[GGA-PBEsol] Pd (palladium), (001) film, ~14 Å thick, outermost Pd replaced by Cu: total magnetic moment per atom = 0.0 μB per atom
[GGA-PBE] tetragonal CdS (cadmium sulfide) in I-4m2, neutral S interstitial (S_i), -0.5% biaxial (001) strain, 32-atom supercell, S-rich conditions: E_form = 1.6 eV
[GGA-PBEsol] cassiterite (tin dioxide), (100) facet, slab thickness = 9.5 Å: electron affinity (EA) = 6.5 eV; vs expt.: SnO2 (rutile, P42/mnm): electron affinity = 4.5 eV (approximate, from conduction band minimum versus vacuum)
[MACE-MPA-0 (machine-learned potential)] rhombohedral SbAs (antimony arsenide) in R3m: enthalpy of formation = 0.0 eV atom⁻¹
[GGA-PBEsol] monoclinic CSi3 in Cm: theoretical density = 2.792 g/cm^3, mean NN distance = 2.041 angstrom, C–neighbour distance averaged over the 4 closest atoms = 1.979 angstrom
[LDA+SOC] 3R-molybdenum diselenide, sheet, number of layers: 1: ionization potential (IP) = 5.5 eV
[r²SCAN] monoclinic ordered Sc0.5Al0.5BN2 in Pm: enthalpy of formation = -1.1 eV atom⁻¹
[r²SCAN] Y2Sc2Ga3N7 in Imm2: maximum zone-centre vibrational frequency of the computational cell = 678.6 cm^-1
[GGA-PBE] monoclinic NaFeO2 (sodium ferrite) in C2/m, substitutional Ca impurity at the Na site (Ca_Na), 1/8 substitution: energy of substitution = -2.3 eV
[PBE+U] Sr2ZrTiO6 in I4/m, (100) surface, 11.2 Å film: ionization potential (IP) = 5.9 eV
[PBE+D3(BJ)] cubic rubidium selenide, (111) facet, slab thickness = 18.4 Å: specific surface energy = 0.2 J/m²
[LDA] trigonal VPt3Se8 in P-3m1, sheet, 2-layer: E_vac − EF = 5.4 eV
[GGA-PBE] ScSi2NbO8 in I-4m2, Ga substituting for Si (site 2 of 2), 1 in 6: energy of substitution = 5.4 eV
[r²SCAN] rhombohedral ordered Sn0.375Si0.125Ge0.5 in R3: enthalpy of formation = 0.2 eV atom⁻¹
[r²SCAN] orthorhombic CoCuAl2 in Cmmm, (010) facet, slab thickness = 9.8 Å: density of states within about 0.2 eV of the Fermi energy = 0.720 states/eV per atom
[LDA] trigonal GaAl2As3 in P3m1, neutral As on the Al site (As_Al) (site 2 of 2), 24-atom cell, μi = μi(pure element): E_form = 2.3 eV